DFT results

## KNa2AcBi2Se6 (C2/m)
r2SCAN+rVV10 results
calculated density: 5.75 g/cm3
energy relative to competing phases: 18 meV per atom
cohesive energy: 3.61 eV per atom

## hafnium tungsten oxide (HfWO5) (P-1)
r2SCAN+rVV10 results
calculated density: 8.71 g/cm3
energy relative to competing phases: 37 meV per atom
cohesive energy: 7.14 eV per atom

## HfGe2N4 (C2/m)
r²SCAN results
calculated density: 7.56 g/cm3
energy relative to competing phases: 65 meV per atom
cohesive energy: 5.42 eV per atom

## NaNiPO4 (Fdd2)
r2SCAN+U results
calculated density: 3.87 g/cm3
energy relative to competing phases: 49 meV per atom

## niobium manganese phosphide (NbMn4P2) (P4_2/mnm)
r²SCAN results
calculated density: 7.16 g/cm3
energy relative to competing phases: 127 meV per atom
cohesive energy: 4.21 eV per atom
density of states at the Fermi level: 0.56 per eV per atom

## copper vanadium oxide (Cu2V3O6) (P-1)
r2SCAN+U results
calculated density: 4.69 g/cm3
energy relative to competing phases: 86 meV per atom

## SrMnO2 (P63mc)
r²SCAN results
calculated density: 4.68 g/cm3
energy relative to competing phases: 166 meV per atom
cohesive energy: 5.00 eV per atom

## Hf2PNSe (Pnma)
r2SCAN+rVV10 results
calculated density: 8.89 g/cm3
energy relative to competing phases: 199 meV per atom
cohesive energy: 6.34 eV per atom

## MgSi2Se5 (C2/m)
r2SCAN+rVV10 results
calculated density: 3.85 g/cm3
energy relative to competing phases: 30 meV per atom
cohesive energy: 3.85 eV per atom

## intermetallic Mn2CoAl (F-43m)
r²SCAN results
calculated density: 6.54 g/cm3
energy relative to competing phases: 29 meV per atom
cohesive energy: 3.98 eV per atom
density of states at the Fermi level: 0.22 per eV per atom

## Mo5O14Cl2 (P2_1)
r2SCAN+rVV10 results
calculated density: 4.13 g/cm3
energy relative to competing phases: 8 meV per atom
cohesive energy: 5.44 eV per atom

## NiSb3O6 (P-1)
r2SCAN+U+rVV10 results
calculated density: 5.97 g/cm3
energy relative to competing phases: 76 meV per atom

## bismuth aluminum telluride (BiAl3Te6) (P622)
r2SCAN+rVV10 results
calculated density: 4.01 g/cm3
energy relative to competing phases: 52 meV per atom
cohesive energy: 3.29 eV per atom

## gallium niobium oxide (Ga2NbO5) (P1)
r²SCAN results
calculated density: 5.51 g/cm3
energy relative to competing phases: 25 meV per atom
cohesive energy: 5.63 eV per atom

## ruthenium boride (RuB4) (P4_2/nmc)
r²SCAN results
calculated density: 6.14 g/cm3
energy relative to competing phases: 177 meV per atom
cohesive energy: 6.22 eV per atom

## RhHfO2(BO3) (Pc)
r²SCAN results
calculated density: 7.93 g/cm3
energy relative to competing phases: 29 meV per atom
cohesive energy: 6.52 eV per atom

## cesium silver fluoride (CsAg2F6) (I422)
r²SCAN results
calculated density: 4.78 g/cm3
energy relative to competing phases: 39 meV per atom
cohesive energy: 2.99 eV per atom
density of states at the Fermi level: 0.19 per eV per atom

## intermetallic ScZn2Ga (P3m1)
r²SCAN results
calculated density: 6.05 g/cm3
energy relative to competing phases: 32 meV per atom
cohesive energy: 2.89 eV per atom
density of states at the Fermi level: 0.22 per eV per atom

## molybdenum selenide (MoSe) (C2/m), NM calculation
r2SCAN+rVV10 results
calculated density: 6.98 g/cm3
cohesive energy: 4.60 eV per atom
density of states at the Fermi level: 0.392 per eV per atom

## gallium hafnium oxide (Ga2HfO3) (I4/mmm)
r²SCAN results
calculated density: 8.29 g/cm3
energy relative to competing phases: 306 meV per atom
cohesive energy: 5.61 eV per atom
density of states at the Fermi level: 0.11 per eV per atom

## MgSiTeO5 (P-1)
r2SCAN+rVV10 results
calculated density: 4.29 g/cm3
energy relative to competing phases: 13 meV per atom
cohesive energy: 5.29 eV per atom

## LiMo2O4 (Imma)
r2SCAN+U results
calculated density: 5.26 g/cm3
energy relative to competing phases: 33 meV per atom

## strontium manganese oxide (Sr3MnO5) (Immm)
r2SCAN+U results
calculated density: 5.26 g/cm3
energy relative to competing phases: 49 meV per atom

## MnScN2 (I41/amd)
r²SCAN results
calculated density: 5.02 g/cm3
energy relative to competing phases: 44 meV per atom
cohesive energy: 5.55 eV per atom